Calculated properties

## PbZrF6 (Cmme)
r2SCAN results
centre of the most intense infrared absorption band: 432 1/cm
integrated intensity of the strongest infrared absorption band: 873 km/mol
total intensity of the IR-active modes: 3466 km/mol
maximum polar-mode LO frequency ω_LO: 596 1/cm